SiO2(101) (α-cristobalite, 4.9 single silanols/nm²), band of the symmetric C-H stretch of CH3 bonded to Si (3 modes per cell) at the reacting site before the step O-SiMe3* + AlMe3 → O-AlMe2* + SiMe4 (earlier: SiMe3(NMe2) binds at O-H and loses NMe2 as HNMe2), computational cell 1.6 nm² in area; rev-vdW-DF2 (remark: not checked against measurements); infrared intensity I_⊥ (per cell, field perpendicular to the surface plane) 2.5 km/mol
(110)-oriented silicon with hydrogen surface termination outside the reaction site, band of the Si-H stretch of SiH bonded to three Si (3 modes per cell) at the reacting site after the step SiHCl3(g) → SiHCl2* + Cl* (at two bonded surface atoms (bare Si and bare Si)), computational cell 1.3 nm² in area; r2SCAN+rVV10 (remark: not checked against measurements; the product may have lower forms); infrared intensity I_⊥ (per cell, field perpendicular to the surface plane) 13 km/mol